Computed values

We ran r2SCAN on Y3In4 (R-3) and found that its elastic tensor component C15 is 4.4 GPa. When Ba₄MgIn₂ (#166) is calculated with r2SCAN, the elastic tensor component C11 is 32.9 GPa, the elastic tensor component C12 is 14.9 GPa, the elastic tensor component C13 is 7.2 GPa, the elastic tensor component C33 is 34.4 GPa, the elastic tensor component C44 is 9.8 GPa and the elastic tensor component C14 is -3.1 GPa. We ran r2SCAN+rVV10 on C₁₃H₁₅ClN₂O (#4) and found that its elastic tensor component C11 is 39.6 GPa, its elastic tensor component C12 is 9.2 GPa, its elastic tensor component C13 is 5.9 GPa, its elastic tensor component C22 is 25.2 GPa, its elastic tensor component C23 is 5.2 GPa and its elastic tensor component C33 is 24.0 GPa. When SrCaZn₂Bi₄ (#107) is calculated with r2SCAN+rVV10, the elastic tensor component C11 is 87.7 GPa, the elastic tensor component C12 is 37.3 GPa, the elastic tensor component C13 is 23.9 GPa, the elastic tensor component C33 is 44.9 GPa, the elastic tensor component C44 is 15.0 GPa and the elastic tensor component C66 is 34.9 GPa. When filled skutterudite LaFe₄Sb₁₂ is calculated with r2SCAN, the elastic tensor component C11 is 182 GPa, the elastic tensor component C12 is 17.5 GPa and the elastic tensor component C44 is 52.3 GPa. When Mn₃Pd₇ (#12) is calculated with r2SCAN, the elastic tensor component C11 is 248 GPa, the elastic tensor component C12 is 132 GPa, the elastic tensor component C13 is 91.8 GPa, the elastic tensor component C22 is 201 GPa, the elastic tensor component C23 is 132 GPa and the elastic tensor component C33 is 251 GPa. When Hf₂NiGeSi (#12) is calculated with r2SCAN, the elastic tensor component C44 is 113 GPa, the elastic tensor component C55 is 84.2 GPa, the elastic tensor component C66 is 98.8 GPa, the elastic tensor component C15 is -11.1 GPa, the elastic tensor component C25 is 16.1 GPa and the elastic tensor component C35 is 12.7 GPa. When Fe₃Te₄ (#148) is calculated with r2SCAN, the elastic tensor component C11 is 55.3 GPa, the elastic tensor component C12 is 26.8 GPa, the elastic tensor component C13 is 28.4 GPa, the elastic tensor component C33 is 40.9 GPa, the elastic tensor component C44 is 12.7 GPa and the elastic tensor component C14 is 10.7 GPa. We ran r2SCAN on YbNi₂Ge₂ (#139) and found that its elastic tensor component C11 is 184 GPa, its elastic tensor component C12 is 58.6 GPa, its elastic tensor component C13 is 88.3 GPa, its elastic tensor component C33 is 172 GPa, its elastic tensor component C44 is 53.1 GPa and its elastic tensor component C66 is 34.1 GPa. When Li₂RuO₃ (#12) is calculated with r2SCAN, the elastic tensor component C44 is 65.3 GPa, the elastic tensor component C55 is 55.9 GPa, the elastic tensor component C66 is 100 GPa, the elastic tensor component C15 is 23.4 GPa, the elastic tensor component C25 is -3.8 GPa and the elastic tensor component C35 is 16.1 GPa. When Ba₃Fe₂Ge₄O₁₄ (#5) is calculated with r2SCAN+U, the elastic tensor component C11 is 145 GPa, the elastic tensor component C12 is 66.5 GPa, the elastic tensor component C13 is 67.8 GPa, the elastic tensor component C22 is 109 GPa, the elastic tensor component C23 is 77.0 GPa and the elastic tensor component C33 is 160 GPa. We ran r2SCAN on YCo₄ (#139) and found that its elastic tensor component C11 is 198 GPa, its elastic tensor component C12 is 86.6 GPa, its elastic tensor component C13 is 110 GPa, its elastic tensor component C33 is 196 GPa, its elastic tensor component C44 is 63.8 GPa and its elastic tensor component C66 is 49.1 GPa. When CuRhTe4 (P2/m) is calculated with r2SCAN+rVV10, the elastic tensor component C44 is 27.5 GPa, the elastic tensor component C55 is 26.3 GPa, the elastic tensor component C66 is 29.2 GPa, the elastic tensor component C15 is -4.1 GPa, the elastic tensor component C25 is 11.9 GPa and the elastic tensor component C35 is -5.5 GPa. We ran r2SCAN+U on ZnV4(PO4)6 (P-1) and found that its elastic tensor component C44 is 73.4 GPa, its elastic tensor component C55 is 55.7 GPa, its elastic tensor component C66 is 51.7 GPa, its elastic tensor component C14 is -9.8 GPa, its elastic tensor component C15 is 3.5 GPa and its elastic tensor component C16 is 0.0 GPa. We ran r2SCAN+U on BaEuFe₂O₅ (#123) and found that its elastic tensor component C11 is 254 GPa, its elastic tensor component C12 is 157 GPa, its elastic tensor component C13 is 71.9 GPa, its elastic tensor component C33 is 198 GPa, its elastic tensor component C44 is 68.5 GPa and its elastic tensor component C66 is 127 GPa. We ran r2SCAN on Hg2Sb2O7 (Fd-3m) and found that its elastic tensor component C11 is 277 GPa, its elastic tensor component C12 is 128 GPa and its elastic tensor component C44 is 85.9 GPa.